AgPd₃Zr₂ (P4mm, No. 99)
functional: r2SCAN
V/N: 18 Å3/atom